formula  case  theory  remark  result
splitting of surface-bound HCOOH into surface-bound CHOH and O on the iridium (211) surface already carrying 1.6 ethylcyclopentadienyl ligands per square nanometer  cell cross-section 1.82 nm^2  RPBE//rev-vdW-DF2  -  E_a from the adsorbed reactant 0.74 eV; reverse barrier referenced to the products adsorbed separately 1.51 eV
the reaction Ru(chd)(CO)3* → Ru(CO)3* + chd* on Al-terminated RuAl(100) precovered with 22.3 Ru per nm²  1.61 nm² cell, chd: 1,3-cyclohexadiene  RPBE//rev-vdW-DF2  the surface itself rearranges; may include the slab's own magnetism; the layer rearranges into a higher form than its reference, and a lower one may exist; an adsorbate's ring lies on the surface, and has nearly left its metal; it may split as it lands; the barrier may be too high, as the path starts above the reactants' lowest state; the program warned about an electronic state; the search may have missed a lower arrangement of the layer  E_a from the adsorbed reactant 0.14 eV
the reaction cyclo[C(CH2CH3)(SiI2)CHCHCHCH]* → cyclo[C(CH2CH3)(SiI)CHCHCHCH]* + I* on Ni/Si-terminated NiSi(010) (axes b < a < c)  -  optB88-vdW//rev-vdW-DF2  the same calculation in rev-vdW-DF2 missed its lab check  E_a from the adsorbed reactant 0.24 eV
SiHI₂* dissociation to SiHI* + I* on the CoSi₂(110) surface exposing both Co and Si  -  RPBE//rev-vdW-DF2  -  E_a from the adsorbed reactant 0.12 eV
Rh(CO)₂* → Rh(CO)* + CO* on the Al/Rh-terminated RhAl(110) surface with 11.9 preadsorbed Al atoms/nm²  cell cross-section 1.01 nm^2  optB88-vdW//rev-vdW-DF2  the same calculation in rev-vdW-DF2 missed its lab check on clean surfaces' barriers; the barrier may be too high, as the path starts above the reactants' lowest state  E_a from the adsorbed reactant 0.72 eV; coverage-induced shift of the transition-state energy from its clean-surface value, both relative to the gas phase -0.24 eV
HBr_ads → Br_ads + H_ads on Mo/Si-terminated tetragonal MoSi₂(110)  -  rev-vdW-DF2  this method missed its lab check; the saddle is mainly another motion than the bond's breaking  E_a from the adsorbed reactant 0.06 eV; transition-state energy relative to the gas-phase reactant -0.55 eV
reaction Pt(CH3)3(Cp)* → Pt(CH3)3* + (Cp)* on Si-terminated PtSi(011) (axes b < a < c) precovered with 15.8 Si per nm²  cell cross-section 1.58 nm^2  RPBE//rev-vdW-DF2  the search may have missed a lower arrangement of the layer; DFT didn't follow the whole path; the reactant is unbound in this method, so this means little  E_a from the adsorbed reactant 0.75 eV
surface reaction Cp(ads) → CHCHCHCHCH(ads) on Rh(100)  -  rev-vdW-DF2  this method missed its lab check  E_a from the adsorbed reactant 1.02 eV
surface step Zr(CH₃C(CH₂)CH₃)Cl₃* → ZrCl₃* + CH₃C(CH₂)CH₃* on ZrAl₃(110) (D023 structure, Al-terminated)  -  RPBE//rev-vdW-DF2  -  E_a from the adsorbed reactant 1.08 eV
the reaction Co(tmeda)(C2H5)Cl* → Co(tmeda)(C2H4)Cl* + H* on Co(0001)  tmeda: tetramethylethylenediamine  r2SCAN+rVV10//rev-vdW-DF2  the same calculation in rev-vdW-DF2 missed its lab check; the barrier may be far too high, as the path may not begin at the reactant's lowest pose; further bonds break past the saddle  E_a from the adsorbed reactant 1.81 eV
the reaction MoCp(CO)(NO)* → MoCp(CO)* + NO* on Mo(321)  -  RPBE//rev-vdW-DF2  -  E_a from the adsorbed reactant 0.34 eV
reaction CH3OH* → CH3* + OH* on Ru(0001) precovered with 2.9 tmm per nm²  1.02 nm² cell, tmm: trimethylenemethane  RPBE//rev-vdW-DF2  a lower path, on which other bonds change too, may exist; only an estimate, as no saddle converged  E_a from the adsorbed reactant 2.81 eV; reverse barrier referenced to the products adsorbed separately 2.04 eV; transition-state energy relative to the gas-phase reactant 2.87 eV
surface reaction MoOBr₂_ad → MoOBr_ad + Br_ad on Si-terminated Mo₃Si(110) in the presence of 11.8 coadsorbed O per nm²  cell cross-section 1.35 nm^2  rev-vdW-DF2  this method missed its lab check on clean surfaces' barriers; the surface itself rearranges; the layer rearranges into a higher form than its reference, and a lower one may exist; the layer has a lower arrangement that the search missed; the saddle has no imaginary mode on a rigid slab  E_a from the adsorbed reactant 0.18 eV
the reaction Ti(HI)(NH)I3* → Ti(NH)I3* + HI* on N/Ti-terminated TiN(100)  -  RPBE//rev-vdW-DF2  the top lies below the separated reactants or products  E_a from the adsorbed reactant -0.03 eV
reaction Cu(P(CH3)3)(Cp)* → Cu(P(CH3)3)* + (Cp)* on Al-terminated θ-CuAl2(001) precovered with 6.0 C2H5 per nm²  cell cross-section 1.83 nm^2  r2SCAN+rVV10//rev-vdW-DF2  the same calculation in rev-vdW-DF2 missed its lab check on clean surfaces' barriers; the surface itself rearranges; it may split as it lands; the saddle has no imaginary mode on a rigid slab; the layer rearranges into a higher form than its reference, and a lower one may exist; the search may have missed a lower arrangement of the layer; getting through the layer probably has a higher barrier  E_a from the adsorbed reactant 1.64 eV
reaction Si(CH3)2(N(CH3)2)* → Si(CH3)(N(CH3)2)* + CH3* on W(110)  -  optB88-vdW//rev-vdW-DF2  the same calculation in rev-vdW-DF2 missed its lab check  E_a from the adsorbed reactant 0.60 eV
the reaction CH3N* → CH3* + N* on Sc/Si-terminated ScSi(010) (axes c < a < b)  -  r2SCAN+rVV10//rev-vdW-DF2  the same calculation in rev-vdW-DF2 missed its lab check  E_a from the adsorbed reactant 1.63 eV
CH₃CHCH₂N(CH₃)CH₃* → CH₃N(CH₃)CH₂CHCH₂* + H* on the Al-terminated Ni₂Al₃(101̄1) surface  -  rev-vdW-DF2  this method missed its lab check; the barrier may be too low, as DFT didn't follow the whole path  E_a from the adsorbed reactant 1.52 eV
bond scission of adsorbed CH₃CHNH that gives CH₃CNH* and H* on platinum (111)  -  RPBE//rev-vdW-DF2  -  E_a from the adsorbed reactant 0.59 eV; transition-state energy relative to the gas-phase reactant 0.26 eV
dmap dissociation from adsorbed Al(C₂H₅)(dmap) on Al-terminated NiAl(100)  dmap: 1-dimethylamino-2-propoxide  r2SCAN+rVV10//rev-vdW-DF2  the same calculation in rev-vdW-DF2 missed its lab check  E_a from the adsorbed reactant 0.55 eV
Hf(NH₃)Cl₂* dissociation to Hf(NH₃)Cl* + Cl* on the HfN(100) surface exposing both Hf and N  -  optB88-vdW//rev-vdW-DF2  the same calculation in rev-vdW-DF2 missed its lab check  E_a from the adsorbed reactant 0.90 eV
CH₃O* → CH₃* + O* on the Si-terminated Mo₅Si₃(110) surface  -  optB88-vdW//rev-vdW-DF2  the same calculation in rev-vdW-DF2 missed its lab check  E_a from the adsorbed reactant 1.27 eV
reaction Zr(MeCp)2* → Zr(cyclo[C(CH2)CHCHCHCH])(MeCp)* + H* on Si-terminated ZrSi2(021) (axes c < a < b)  -  RPBE//rev-vdW-DF2  -  E_a from the adsorbed reactant 1.50 eV
reaction CH₂N(CH₂)CH₂* → CH₂NCH₂* + CH₂* on Al/Cu-terminated η2-CuAl(001) (axes b < c < a)  -  optB88-vdW//rev-vdW-DF2  the same calculation in rev-vdW-DF2 missed its lab check; a much lower path may exist  E_a from the adsorbed reactant 1.58 eV
SiH₂I₂* → SiHI₂* + H* on Co/Si-terminated CoSi(100) with 2.6 acac per nm²  1.56 nm² cell, acac: acetylacetonate  r2SCAN+rVV10//rev-vdW-DF2  the same calculation in rev-vdW-DF2 missed its lab check on clean surfaces' barriers; it may split as it lands; the slab's lower magnetic state isn't used  E_a from the adsorbed reactant 0.20 eV
the reaction Si3H8* → SiH3SiHSiH3* + H* on Ru/Si-terminated CsCl-type RuSi(110) precovered with 2.1 tmm per nm²  0.97 nm² cell, tmm: trimethylenemethane  rev-vdW-DF2  this method missed its lab check on clean surfaces' barriers; an adsorbate has partly split; it may split as it lands; the barrier may be far too high, as the path may not begin at the reactant's lowest pose  E_a from the adsorbed reactant 1.31 eV
scission of surface-bound CHCHCC into surface-bound CHCC and CH on the Si/Ti termination of Ti₅Si₃(0001)  -  optB88-vdW//rev-vdW-DF2  the same calculation in rev-vdW-DF2 missed its lab check; the program warned about an electronic state; a much lower path may exist  E_a from the adsorbed reactant 1.66 eV
reaction Ir(cyclo[CCHCHCHCH])* → Ir* + cyclo[CCHCHCHCH]* on Si-terminated IrSi(011) (axes b < a < c) precovered with 15.3 Si per nm²  cell cross-section 1.57 nm^2  optB88-vdW//rev-vdW-DF2  the same calculation in rev-vdW-DF2 missed its lab check on clean surfaces' barriers; an adsorbed state may be short-lived; the saddle has no imaginary mode on a rigid slab; the layer is metastable  E_a from the adsorbed reactant 1.07 eV
reaction TiF4* → TiF3* + F* on Al-terminated γ-TiAl(110) precovered with 17.5 Al per nm²  cell cross-section 1.37 nm^2  RPBE//rev-vdW-DF2  the saddle has no imaginary mode on a rigid slab  E_a from the adsorbed reactant 0.54 eV; transition-state energy relative to the gas-phase reactant 0.05 eV; coverage-induced shift of the transition-state energy from its clean-surface value, both relative to the gas phase 0.54 eV
WO₂Cl₂* → WOCl₂* + O* on H-precovered, Si-terminated tetragonal WSi₂(112) (7.2 H/nm²)  cell cross-section 1.24 nm^2  r2SCAN+rVV10//rev-vdW-DF2  the same calculation in rev-vdW-DF2 missed its lab check on clean surfaces' barriers; the layer rearranges into a higher form than its reference, and a lower one may exist  E_a from the adsorbed reactant 1.00 eV
reaction Ti(N(CH3)2)2Cl2* → Ti(N(CH3)2)2Cl* + Cl* on Al-terminated Al3Ti(110) precovered with 8.6 C per nm²  cell cross-section 1.4 nm^2  r2SCAN+rVV10//rev-vdW-DF2  the same calculation in rev-vdW-DF2 missed its lab check on clean surfaces' barriers; the surface itself rearranges; the layer rearranges into a lower form than its reference; it may split as it lands; the layer has a lower arrangement that the search missed; the barrier may be too high, as the path starts above the reactants' lowest state; counts from the reactant's rearranged layer; may include a further rebuilding of the surface; the barrier may be too low, as DFT didn't follow the whole path  E_a from the adsorbed reactant 0.44 eV
SiF₄(ads) → SiF₃(ads) + F(ads) on RhSi(011) (MnP structure, b < a < c), Si termination, Si precoverage 15.2 nm⁻²  cell cross-section 1.58 nm^2  r2SCAN+rVV10//rev-vdW-DF2  the same calculation in rev-vdW-DF2 missed its lab check on clean surfaces' barriers  E_a from the adsorbed reactant 0.85 eV; reverse barrier referenced to the products adsorbed separately 1.60 eV; transition-state energy relative to the gas-phase reactant 0.56 eV